First-principles data

compound	space group	method	result
BaBi2S4	Cmcm, orthorhombic	r²SCAN shifted to the HSE06 gap + SOC	n (E ∥ a, λ = 589 nm) 4.21; refractive index at 589 nm for light polarized along b 4.01; c-axis refractive index at 589 nm 3.92
RbTl2V3F12	R-3m, rhombohedral	r²SCAN+U shifted to the HSE06 gap	ordinary refractive index at 589 nm 1.60; c-axis refractive index at 589 nm 1.66
TiFe4Si3	P4/mmm	r²SCAN shifted to the HSE06 gap	ordinary refractive index at 589 nm 4.49; c-axis refractive index at 589 nm 5.94
FrTiSe2	C2/c, monoclinic	r²SCAN+rVV10 shifted to the HSE06 gap	refractive index at 589 nm for light polarized along b 2.12; refractive index n at 589 nm for polarisation normal to (100) 2.18; c-axis refractive index at 589 nm 2.69